First-principles data

| crystal | symmetry | system | functional | remark | work function φ [eV] | lab value |
|---|---|---|---|---|---|---|
| Cu(100) under 1.5% of biaxial compression | - | - | RPBE | - | 4.3 | - |
| Pb/Ta(110) surface alloy with 0.25 ML Pb in the top layer | - | - | GGA-PBEsol | the added element's arrangement is assumed | 4.3 | - |
| tetragonal MoSi2 (molybdenum disilicide) | I4/mmm | (112) facet, outer planes as cut: Si/Mo/Si/Si at depths of 0.0/0.6/1.3/2.0 Å, axes: 3.2 × 3.2 × 7.9 Å | rev-vdW-DF2 | not checked against measurements | 4.9 | MoSi2 (I4/mmm): work function 4.73 eV |
| Ti5Si3 | P63/mcm | (10-10) surface, outer planes as cut: Si2/Ti2/Ti2/Ti2Si2 at depths of 0.0/0.4/0.9/2.5 Å | rev-vdW-DF2 | not checked against measurements | 4.8 | Ti5Si3 (P63/mcm): work function 3.71 eV |
| VSi2 | P6222 | (10-11) surface, outer planes as cut: VSi/Si/Si2/Si at depths of 0.0/0.5/1.1/1.7 Å | r²SCAN+rVV10//rev-vdW-DF2 | not checked against measurements | 4.4 | VSi2 (P6222): work function 3.2 eV (298 K) |
| Mo(110), with half a layer of O in threefold hollows (2×1) | - | - | r²SCAN on r²SCAN+rVV10 geometries | - | 5.1 | - |
| orthorhombic ZrSi2 (zirconium disilicide) | Cmcm | (130) facet, outer planes as cut: Si/Zr/Si/Si at depths of 0.0/0.2/0.3/1.2 Å, axes: 3.7 × 14.8 × 3.7 Å | RPBE//rev-vdW-DF2 | not checked against measurements | 4.1 | ZrSi2 (Cmcm): work function 3.9 eV (approximate mid-value of reported values) |
| CuAl2 | I4/mcm | (110) surface, outer planes as cut: Al/Cu2/Al/Al2 at depths of 0.0/0.8/1.6/2.9 Å, axes: 6.0 × 6.0 × 4.9 Å | r²SCAN+rVV10//rev-vdW-DF2 | not checked against measurements | 4.5 | - |